DFT results

1. HgCdSTe (R3m, #160), ε_biax = -3% in the (0001) plane: Stillinger-Weber (force field) energy relative to the unstrained cell 14.78 meV/atom, mean in-plane stress, positive in tension -2.784 GPa
2. tetragonal zirconium(IV) oxide, -0.5% uniaxial strain parallel to [001]: rigid-ion Morse (force field) (remark: doubtful) energy relative to the unstrained cell 0.578 meV/atom, uniaxial stress, positive in tension -3.297 GPa
3. KCsH2F4 (I422, #97), ε_biax = +0.8% in the (001) plane: PET-OMat-S+D3(BJ) (machine-learned potential) energy relative to the unstrained cell 0.322 meV/atom, mean in-plane stress, positive in tension 0.386 GPa
4. Al9CuAgIr (P4mm, #99), ε_biax = +1.5% in the (001) plane: MACE-MPA-0 (machine-learned potential) energy relative to the unstrained cell 2.911 meV/atom, mean in-plane stress, positive in tension 1.978 GPa